First-principles data

r2SCAN meta-GGA predicts that cubic Cu3Ga [Pm-3m] has a volume per atom of 12 Å^3/atom.